First-principles data

According to PET-MAD-S 1.6 (machine-learned potential), tetragonal Mg2Sc2Ta (I4/mmm, tetragonal) has a C11 of 129.4 GPa, a C12 of 3.00 GPa, a C13 of 39.42 GPa, a C33 of 85.07 GPa and a C44 of 46.49 GPa.

At the vdW-DF2 level, orthorhombic SrPdFeAl5 (Imm2, orthorhombic) shows a net magnetic moment μ of 0.18 μ_B/atom.

At the vdW-DF3-opt1 level, tetragonal Rb2TeCl4Br2 (I4/mmm, tetragonal) shows a computed lowest direct bandgap of 2.385 eV.

According to PBEsol, pyrochlore Y2V2O7 (under an applied pressure of 1.5 GPa) has a net magnetic moment μ of 0.18 μ_B/atom.

According to HSE06, LaTa2Sn2 (I4/mmm) (remark: doubtful: it includes the strain energy of another functional's geometry) has a formation energy per atom of -0.34 eV/atom.

According to SOGGA, Mg2ZnAl (P4mm) has a formation energy per atom of 0.02 eV/atom.

At the PBEsol+D3 level, rhombohedral ZnSiO3 (R32, rhombohedral) ((0001) biaxial strain, ε_∥ = -1.5%, ε_⊥ = 0) shows a computed band gap of 3.47 eV.

According to LDA (VWN), Li2PdBr6 (R-3) has a computed lowest direct bandgap of 1.128 eV.

According to PBEsol, orthorhombic YBiO2Se (Cmcm, orthorhombic) (biaxially strained by -1.2% in the (100) plane) has an orientationally averaged effective hole mass (harmonic average) of 0.579 m_e, a strain energy per atom of 2.731 meV per atom and an average in-plane stress (tensile positive) of -2.115 GPa.

According to PBEsol, tetragonal HfTiNbGe (P4mm, tetragonal) has a volume per atom of 17.2 Å^3/atom.

According to r2SCAN, rhombohedral Co3Cu2AgSb6 (R-3, rhombohedral) has a crystallographic density D_x of 8.501 g/cm³, a mean distance to the closest neighbouring atom of 2.563 Å, a cell parameter a of 6.988 Å, a unit-cell parameter c of 15.83 Å and an average distance from the Cu site to its 8 nearest neighbors of 2.724 Å.

At the mBJ level, monoclinic Cs3RhF6 (C2/m, monoclinic) shows a computed lowest direct bandgap of 3.891 eV.

According to MS0, cubic LiYNiSn (F-43m, cubic) has a computed lowest direct bandgap of 0.979 eV.

According to r2SCAN, Fe2MnNi4 (Imm2) (remark: doubtful: it relaxed to a cell whose proportions differ from the given one's by over 8%) has a net magnetic moment μ of 1.74 μ_B/atom.

At the B1WC level, orthorhombic InB3N4 (Amm2, orthorhombic) (biaxially strained by -0.75% in the (010) plane) shows a computed band gap of 1.85 eV.

According to r²SCAN+rVV10, Sn2Re2Se5Te3 (P3m1) (remark: doubtful: it includes the strain energy of another functional's geometry) has a formation energy per atom of 0.00 eV/atom.